DFT results

Calculations on In4Se3S3 (space group P3m1) with hybrid DFT (HSE06) yield a calculated E_gap of 1.37 eV.
With hybrid DFT (HSE06), we obtain for Al4Cd3Se15Zn7 (space group Cm) a calculated E_gap of 2.50 eV.
Calculations on Ga2S5Zn2 (space group P1) with hybrid DFT (HSE06) yield a calculated E_gap of 3.00 eV.
Calculations on Au3S4Ta (space group P-43m) with DFT (r2SCAN) yield a calculated E_gap of 0.63 eV.
Calculations on RuOs3P8 (space group P2/m) with an optimally tuned hybrid with spin-orbit coupling yield a calculated E_gap of 0.95 eV.
With an optimally tuned hybrid with spin-orbit coupling, we obtain for BiF8Ga (space group C2/m) a calculated E_gap of 7.48 eV.
With DFT (r2SCAN), we obtain for O64SbZr31 (space group I-4m2) a calculated E_gap of 2.04 eV.
With r2SCAN+rVV10, we obtain for Ba2CaCu2Si2 (space group Immm) a calculated E_gap of 0.00 eV.